- amorphous In-Ga oxide (In:Ga = 1:2), O atom (neighbours Ga at 1.85 Å (which has 4 O), Ga at 1.93 Å (5 O), Ga at 1.93 Å (5 O); 3.09 Å from the defect) at an O vacancy (charge 0; the missing O was bonded to 3 Ga; nearest metals Ga at 1.6 Å, Ga at 1.7 Å, Ga at 2.3 Å, Ga at 2.9 Å and Ga at 3.1 Å): LAK with a full core hole on r2SCAN geometries (remark: such values missed their lab check; a learned potential made the glass) shift of the onset of the O K-edge absorption (relative to the same atom without the defect) -0.50 eV, shift of the centroid of the O K-edge absorption (relative to the same atom without the defect) 0.16 eV